DFT results

La$_2$MgSi$_2$ [P4/mbm]; r2SCAN+rVV10, from the Fermi surface; average plasma frequency ω$_p$: 2.36 eV